## AgAlSeS (I212121)
HSE results
calculated Eg: 2.67 eV

## tetragonal MnRe₃Ga₄Si₄ (No. 107), +1.5% uniaxial strain along [110]
revPBE0 results
calculated Eg: 1.69 eV